DFT results

| compound | space group | case | functional | remark | net magnetization [μ_B/atom] |
|---|---|---|---|---|---|
| CrPd₃ | I4/mmm | - | rMS-RPBEl | - | 0.80 |
| ScMn₅ | P6/mmm | lattice fixed to that of ScCo₅ | LDA | - | 0.00 |
| TiTaO₄ | P2₁/c | - | PBEsol | - | 0.16 |
| iron monoaluminide (FeAl) | Pm3̄m | uniaxial strain ∥ [110]: -2% | LDA | - | 0.32 |
| FePdS₂ | P6̄m2 | uniaxial strain ∥ [0001]: -3% | r2SCAN | - | 0.62 |
| MoAu4 | C2/m | on the lattice of CrAu4 | WC | - | 0.00 |
| MgMnF₆ | Fm3̄m | spin spiral with a rotation angle of 90° | PBEsol | - | 0.00 |
| Mg₃HfTi₂Ag₆ | Cmmm | uniaxial strain ∥ [100]: -1% | HISS | - | 0.27 |
| RuNiSi | P4/nmm | lattice fixed to that of PtNiSi | TPSS | - | 0.35 |
| orthorhombic MnCoSi | Pnma | (001) plane strained biaxially by +1% | PBEsol | - | 1.10 |
| Pb₃NiO₄ | R3̄c | - | r2SCAN | - | 0.25 |
| TiFe3Al2 | P4/mmm | -3.6% biaxial strain in the (001) plane | MN15-L | doubtful | 0.74 |